{"formula": "cobalt (Co)", "sg": "P63/mmc", "case": "free-standing (0001) nanofilm (thickness 1.19 nm), thickness: 6 atomic layers, top-side adsorbate: ordered O at 9.6 atoms/nm², temperature: 300 K, transport direction: [11-20]", "xc": "DFT (PBEsol)", "remark": "not checked against measurements", "ballistic conductance per unit width [G₀/nm]": 13.4, "ballistic conductance normalised to cross-sectional area [×10¹⁵ S/m²]": 0.873, "ratio of ballistic conductance per cross-sectional area to that of the bulk": 0.782, "CRTA conductivity divided by the bulk value at identical τ": 0.572, "G↑/(G↑ + G↓) in the ballistic limit (↑ = majority spin) [%]": 39}